Calculated properties

formula & space group & case & theory & HCOO adsorption energy (HSE06) [eV] \\
\hline
La2Cu4Ge3As & P4mm & (103) surface & the study of adsorption in HSE06 (starting from r²SCAN's structures) & -2.43 \\
AgSn$_3$Sr(112) surface & I4mm & - & the study of adsorption in HSE06 (starting from r²SCAN+rVV10's structures) & -1.70 \\